Calculated properties

BEEF-vdW run on barium silicide (BaSi2) (space group P6/mmm), uniaxial strain ε = -0.5% along [11-20] finished: density of states within about 0.2 eV of the Fermi level = 0.634 states/eV per atom, mean Fermi velocity = 5.368 10⁵ m/s, energy relative to the unstrained cell = -0.497 meV/atom, uniaxial stress, positive in tension = 0.298 GPa
GGA-PBEsol run on B4Al3Sb4As3 (space group R3m) finished: calculated band gap = 0.00 eV
PET-OMat-S (machine-learned potential) run on Zr-Ta-Au compound Zr5TaAu2 (space group P-4m2) finished: lowest optical phonon at the zone centre (negative if imaginary) = 77.30 cm⁻¹
SCAN+rVV10 run on CaScTiPt2 (space group I-4m2) finished: density of states within about 0.2 eV of the Fermi level = 0.790 states/eV per atom